compound  symmetry  theory  result
InGaAl2N4  P3m1  DFT-PBE  lattice constant a 3.251 Å; lattice constant c 10.66 Å; density 5.010 g/cm³; mean distance to the nearest neighbour 1.943 Å
Ta4WTi2C7  Cm  PET-MAD-S 1.6 (machine-learned potential)  formation energy -0.73 eV per atom